Compound, Space group, System, Functional, Result
chalcopyrite copper aluminium ditelluride, -, -, "at 0 K, r²SCAN", largest linear electro-optic coefficient at constant strain 2.70 pm/V; maximum clamped EO figure of merit n³r/εr (εr in the field direction) 6.71 pm/V; clamped n³r along the optimal direction 67.9 pm/V
hexagonal SrSi2 (strontium disilicide), P6/mmm, -, r2SCAN meta-GGA, net spin moment 0.00 μ_B/atom
trigonal BiLa3Te2, P-3m1, (01-12) surface, r2SCAN meta-GGA, work function 2.93 eV
tetragonal Bi2CdBa, I4/mmm, -, r2SCAN meta-GGA, atomic volume 34.4 A^3/atom
orthorhombic PtCs2Te2, Immm, -, r²SCAN+rVV10, theoretical density 6.35 g/cm3; energy above the lowest-energy combination of other phases -49 meV per atom; cohesive energy Ec 3.52 eV/atom
Pt5ZnP, P4/mmm, -, "r²SCAN, from the Fermi surface", ⟨ħω_p⟩ 4.31 eV
rhombohedral RhBO3, R-3c, wavelength: 589, "HSE06 with independent particles, at 589 nm", sub-direct-gap refractive index at 589 nm calculated with the HSE06 hybrid functional 2.299; 589 nm birefringence with the HSE06 hybrid functional (if the photon energy is less than the direct gap) 0.086
tetragonal ordered Mg0.75Zn0.25Te, I-42m, temperature: 300, Boltzmann equation in r²SCAN+rVV10, "isotropically averaged lattice contribution to the thermal conductivity at 300 K (vdW-corrected r2SCAN) 11.09 W m-1 K-1; lattice thermal conductivity along the least conductive direction at 300 K (BTE, r2SCAN) 10.94 W m-1 K-1; max-to-min anisotropy ratio of the phonon thermal conductivity at 300 K from r²SCAN BTE calculations 1.02; mean relative phonon linewidth at 300 K (BTE, r2SCAN) 0.96 %; fraction of the phonon thermal conductivity carried by interband tunneling at 300 K (r2SCAN BTE) 0.86 %"
monoclinic Ga11ZnCo4, P2/m, -, "r²SCAN, harmonic", "frequency of the lowest-lying optic mode at the Brillouin-zone centre (r²SCAN, imaginary taken as negative) 52 cm-1; max. phonon frequency at q = 0 (r2SCAN, without NAC) 334 cm-1; lowest phonon frequency at cell-doubling wave vectors from r2SCAN (negative values denote imaginary modes) 32 cm-1; r²SCAN minimum phonon frequency (negative if imaginary, otherwise set to 0) 0 cm-1; highest phonon frequency calculated with r2SCAN 336 cm-1; r²SCAN mean phonon frequency 167 cm-1"
Ta2WOs, Fm-3m, -, r2SCAN meta-GGA, net spin moment 0.00 μ_B/atom
monoclinic Ta2AlO6, P21/c, -, r2SCAN meta-GGA, theoretical density 8.33 g/cm3; energy above the lowest-energy combination of other phases 33 meV per atom; cohesive energy Ec 7.13 eV/atom
orthorhombic CaLiN, Pnma, -, optB86b-vdW, theoretical density 2.40 g/cm3; energy above the lowest-energy combination of other phases -39 meV per atom